{"formula": "ordered GaP0.25As0.5Sb0.25", "sg": "P-42m", "xc": "SCAN+rVV10", "mean atomic volume [A^3/atom]": 23.3}
{"formula": "Zn3BN3", "sg": "P4/mmm", "xc": "HSE06", "wavenumber of the lowest-lying optical phonon at the Brillouin zone centre (negative if imaginary) [cm^-1]": 82.94}
{"formula": "caesium bismuth bromide perovskite", "case": "under biaxial strain of +3% in the (0001) plane", "xc": "HSE06", "strain along the (0001) plane normal [%]": -2.092}
{"formula": "lead strontium sulfide Pb2SrS3", "sg": "P-3m1", "xc": "PBEsol", "elastic Debye temperature θD [K]": 251.2}